Computed values

the reaction CH3OH* → CH3* + OH* on Rh(111) precovered with 11.9 O per nm², 1.01 nm² cell by harmonic transition-state theory on rev-vdW-DF2 (remark: this method missed its lab check on clean surfaces' barriers) => log10 k_fwd (s⁻¹) at 200 °C -12.6, log10 k_fwd (s⁻¹) at 300 °C -8.1, log10 k_fwd (s⁻¹) at 400 °C -4.9, base-10 logarithm of the per-site reverse rate constant in s⁻¹ at 300 °C and unit coverages 0.1, log10 of the reactive sticking probability at 300 °C, assuming no blocking by the layer -18.6